DFT results

At the LAK level, MoNi5 in P-62m (at 10 GPa) shows a DOS within ~0.2 eV of E$_F$ of 1.056 states/eV per atom. At the DFT (PBEsol) level, Mg$_3$Pb$_4$S$_7$ in R$\bar{3}$m, no. 166 shows a formation energy of -0.89 eV/atom. At the AM05 level, RhAgRu$_6$ in P2/m, no. 10 (remark: doubtful: it includes the strain energy of another functional's geometry) shows a formation energy of 0.23 eV/atom. At the DFT (PBEsol) level, ScGaN$_2$ in P3m1, no. 156 (at 3 gigapascals) shows a relative change in volume ΔV/V$_0$ of -1.848 %. At the r2SCAN meta-GGA level, Nb$_4$Co$_3$ in P6/mmm, no. 191 shows a computed band gap of 0.00 eV. At the SevenNet-l3i5 (machine-learned potential) level, Ti2FeAuCo2Al2 in P-4m2 (+1.5% biaxial strain in the (001) plane) (remark: doubtful: it relaxed to a cell whose proportions differ from the given one's by over 8%) shows an atomic volume of 13.5 Å^3/atom. According to DFT-LDA, La3Ga in P4/mmm has a lowest zone-center optical phonon frequency (negative if imaginary) of 38.95 cm-1. At the SG4 level, BeMg$_3$S$_2$Te$_2$ in R3m, no. 160 shows a conduction-band effective mass of 0.24 m₀. At the r2SCAN+rVV10 level, LiGaSTe in P3m1, no. 156 (remark: doubtful: it includes the strain energy of another functional's geometry) shows a formation energy of -0.46 eV/atom. At the DFT-LDA level, IrTl$_2$AsO$_8$ in Cmmm, no. 65 (remark: doubtful: the smearing may have much effect on the result) shows a spin polarisation of the electronic states near the Fermi level of 6.93 % and a largest local magnetic moment (spin contribution) of 0.352 μ_B. At the DFT-LDA level, AlP$_2$N$_3$ in P$\bar{3}$m1, no. 164 shows an atomic volume of 11.7 Å^3/atom. At the rMS-RPBEl level, Mn4Fe2PtNi3 in P4mm shows a net spin moment of 1.50 Bohr magnetons per atom. According to BEEF-vdW, orthorhombic Ru2PtAgAl6 in Amm2 (remark: doubtful: it includes the strain energy of another functional's geometry) has a formation energy of -0.56 eV/atom. At the HSE06 hybrid DFT level, Cr$_2$MoVN$_4$ in P3m1, no. 156 (P3m1 configuration, 4% heteroatomic pairs) (remark: doubtful: it includes the strain energy of another functional's geometry) shows a relative energy taking the P$\bar{6}$m2 atomic ordering with 18% unlike-species pairs as zero of 33.48 meV atom⁻¹. At the MACE-MPA-0 (machine-learned potential) level, Sr$_2$Zr$_2$N$_5$ in P4/mmm, no. 123 shows an atomic volume of 16.6 Å^3/atom. At the DFT-LDA level, C$_2$H$_6$Br$_5$SeTa in Cmc2$_1$, no. 36 (at 4 gigapascals) shows a computed band gap of 1.63 eV.